DFT results

Ta₅MoN₆ (P-6m2, No. 187) (+1.2% biaxial strain in the (0001) plane) was studied in PBE, where its calculated band gap E_g equals 0.00 eV.
Os2Si3 (Pbcn) (-1.5% biaxial strain in the (001) plane) was studied in PET-MAD-S 1.6 (machine-learned potential), where its strain energy E_s equals 8.020 meV atom⁻¹ and its average in-plane stress (tensile positive) equals -6.234 GPa.